Calculations on Co occupying Al sites at the coincidence-lattice interface of RuAl(110) against Ta-terminated TaN(0001) (WC structure) (solute substitution for Al at a distance of 3.2 Å from the interface plane, one solute per 1.51 nm², 6:10 surface-cell coincidence, 24.7° rotation, strain on TaN 1.6% and -0.5%) with r²SCAN (remark: not checked against measurements; an idealized interface, with no sites tried inside the TaN) yield an energy of the segregated solute minus that of the solute on a substitutional site in bulk RuAl of -0.11 eV.

Calculations on the Σ5 (210)[001] symmetric tilt coincidence-site-lattice boundary in CsCl-type RuAl with Co occupying the Al site (solute on the Al site 3.5 Å away from the interface plane, boundary area of 1.19 nm² per solute atom) with r²SCAN (remark: not checked against measurements) yield an energy of the segregated solute minus that of the solute on a substitutional site in bulk RuAl of 0.07 eV.